Computed values

tetragonal Ag2MgGeS4(211) [I-4, no. 82]
functional: r2SCAN
surface formation energy: 0.50 J m-2

rhombohedral CuTaO3 [R-3c, no. 167], temperature: 300
functional: HSE06
lattice thermal conductivity along the c axis at 300 K (BTE, HSE06): 6.01 W/m-K